second reaction intermediate in the oxidation of the Cd–S bond of a Cd(OH)(H2O)2-SH cluster (model of CdS) by Br2 in water, 3 further explicit waters, etchant at 1 mol/L, multistep oxidation; at this point: with the bond whole and no new group other than water on the metal after the oxidant has split / ωB97M-V/SMD//B3LYP-D4 / Cd(central)–S(leaving) Wiberg index 0.30 / intrinsic atomic orbital partial charge on the central cadmium atom 1.51 e / intrinsic atomic orbital (IAO) charge of the departing sulfur -0.58 e